First-principles data

Formula	Symmetry	Case	Theory	Result	measured
tetragonal Al₅CuRh₄	#123	-1.2% biaxial strain in the (001) plane	HSEsol	calculated VBM–CBM gap 0.0 eV	-
C12H4F4Br2O2	P-1	-	r²SCAN+D3(BJ)	formation energy -0.4 eV/atom	-
orthorhombic Al₂HfNi₂Pd₂Ti	#31	-1% biaxial strain in the (001) plane	PBEsol	volume per atom 14 A^3/atom	-
orthorhombic As₂La₄PSb	#65	-2.25% biaxial strain in the (001) plane	TM	calculated VBM–CBM gap 0.0 eV	-
tetragonal O₄Pb₂Zr	#139	-	vdW-DF	volume per atom 17 A^3/atom	-
orthorhombic Co₂Mo₃Ni₂Ta	#42	-	HSE06	volume per atom 13 A^3/atom	-
trigonal F₆Li₂Sn	#150	+2% biaxial strain in the (10-10) plane	RS-DDH	calculated VBM–CBM gap 11.1 eV	-
wurtz-kesterite Cu₂S₄SiZn	-	-1.5% uniaxial strain along [100], other dimensions held	revPBE0	calculated VBM–CBM gap 4.0 eV	unstrained Cu2S4SiZn (α, orthorhombic): band gap 3.25 eV